According to DD-PBE0, interstitial O in a-InGaZnO4 at a reduced density of 5.53 g/cm³ (at a site where it rests at charge 0 as a peroxide ion, with O bonded to Zn at 2.00 Å, In at 2.12 Å, Zn at 2.35 Å, In at 2.64 Å, and O bonded to In at 2.09 Å) (remark: a learned potential made the glass; not checked against measurements, and a related check on crystals missed; one site in one model) has a (0/2-) thermodynamic transition level below the conduction band edge of 2.01 eV and a (0/2-) thermodynamic transition level above the valence band edge of 1.63 eV.